Simulation summary

Calculations on GaAl₂As₂Sb in Imm2, No. 44 (biaxial ε_∥ = +3.6%, (010) plane) with r²SCAN yield a unit-cell edge length a of 4.277 angstrom, a cell parameter along the b axis of 12.17 angstrom, a c-axis length of 6.037 angstrom, a ρ_calc of 4.177 g/cm3, an average nearest-neighbor distance of 2.519 angstrom and a shortest center-to-vertex distance in the Al coordination polyhedron of 2.487 angstrom.
With HSE, we obtain for MnTiF₆ in Fm-3m, No. 225 (uniaxial [111] strain of +2%) a unit-cell edge length a of 7.964 angstrom, a ρ_calc of 2.852 g/cm3, an average nearest-neighbor distance of 1.897 angstrom, a shortest center-to-vertex distance in the Ti coordination polyhedron of 1.866 angstrom, a d_max from Ti to its first coordination shell of 1.866 angstrom and a mean transverse normal strain of -0.815 %. Experimentally, unstrained MnTiF6 (VF3 type, R-3c) has a density of 3.09 g/cm³ (powder, X-ray density).
With r²SCAN, we obtain for In₂AsBi in I-42d, No. 122 a unit-cell edge length a of 6.443 angstrom, a c-axis length of 12.77 angstrom, a ρ_calc of 6.434 g/cm3 and an average nearest-neighbor distance of 2.728 angstrom.
Calculations on HfTi₂SiC₄ in P3m1, No. 156 with r²SCAN yield a unit-cell edge length a of 3.368 angstrom, a c-axis length of 10.60 angstrom, a ρ_calc of 5.585 g/cm3 and an average nearest-neighbor distance of 1.987 angstrom.